DFT results

formula, symmetry, system, theory, remark, result
CdNa₂S₂, P3₂21, -, HSE06, -, calculated Eg (direct) 2.71 eV
MnO₆SnSr₂, I4/m, -, r²SCAN, -, volume 12.1 A^3/atom
NaFe(PO4)F, C2/c, -, r2SCAN+U, -, ΔHf -2.44 eV per atom
F₄NiTl, I4₁/a, -, r2SCAN+U, -, volume 17.2 A^3/atom
B₂SnTi₂, P-6m2, -, r²SCAN, -, net magnetization 0.00 μB per atom
O₄S₂Th₃, P4/nmm, -, r2SCAN+rVV10, -, net magnetization 0.00 μB per atom
FeO₈Se₂Tl, P321, -, r²SCAN, -, net magnetization 0.42 μB per atom
BiClO, R-3m, (10-17) face, r2SCAN+rVV10, -, surface energy σ 0.19 J/m²
trirutile-type MgO₆Ta₂, -, -, r²SCAN, -, density 7.81 g/cm^3; E_hull (compound itself excluded from the hull) 6 meV per atom; crystal binding energy relative to isolated atoms 6.99 eV per atom
NdCrO3, Pnma, -, PBE, 4f moments left out, net magnetization 0.00 μB per atom
Fe₃O₆Ta, P1, -, r2SCAN+U, -, density 6.76 g/cm^3; E_hull (compound itself excluded from the hull) 25 meV per atom
Ir₂RuZn, P-6m2, -, PBE, -, bulk modulus 258 GPa
Fe₂O₆Y, P-31m, -, r2SCAN+U, -, volume 11.4 A^3/atom
VMo2C3, P63/mmc, -, PBE, -, density 7.81 g/cm^3; crystal binding energy relative to isolated atoms 7.15 eV per atom; DOS at EF 0.46 per eV per atom
layered double perovskite BaCo₂NdO₆, -, -, PBE, -, modulus of rigidity (G) 66 GPa; Young modulus 174 GPa
Y2Hg, P-62m, -, "a learned potential, on a structure that the potential relaxed and DFT didn't", -, "MLIP-relaxed volume (no DFT relaxation) 27.41 A^3/atom; formation energy from a machine-learning potential on its own relaxed structure without DFT relaxation -0.409 eV per atom; ML-potential decomposition energy (negative if stable, structure relaxed by the potential and not by DFT) 106 meV per atom"